{"compound": "tetragonal (P42/nmc) HfO2 with Al on 9.38% of the cation sites and V on 9.38% of the cation sites", "system": "stress-free, one quasi-random Hf26Al3V3O64 cell", "method": "r2SCAN+rVV10", "remark": "the tetragonal cell is distorted, and is tetragonal only on average", "effective coordination number around Al": 4.0, "d_mean(Al), bond length [Å]": 1.811, "effective coordination number around Hf": 6.3, "d_mean(Hf), bond length [Å]": 2.113, "effective coordination number around V": 4.6, "d_mean(V), bond length [Å]": 1.796}